Calculated properties

transition-state theory on rev-vdW-DF2//r2SCAN+rVV10 gives the etch step (*O)2SiF2 + Cl2(g) → (*O)SiClF2 + *OCl (Cl2 breaking the Si-O back bond; once the site has reacted with 1 HF) on amorphous SiO2 (4.1 F nm⁻²) (at a site where one Si atom starts bonded to F at 1.56, F at 1.57, O at 1.60, O at 1.60 Å, 1.45 nm² cell) (remark: r2SCAN+rVV10 missed its lab check on barriers; a lower path may exist; one patch of a glass that a learned potential made; one site of one small amorphous model; the surface is metastable, as it has a lower form) a log10 of the rate per vacant site in s⁻¹ for barrier crossing from the gas phase, 1 Torr and 25 °C of -45.9, a log10 of the rate per vacant site in s⁻¹ for barrier crossing from the gas phase, 1 Torr and 250 °C of -25.7, a log10 of the rate per vacant site in s⁻¹ for barrier crossing from the gas phase, 1 Torr and 600 °C of -14.8, a log10 of the surface reaction rate constant in s⁻¹ at 25 °C, from the adsorbed state of -39.5 and a log10 of the surface reaction rate constant in s⁻¹ at 250 °C, from the adsorbed state of -17.8.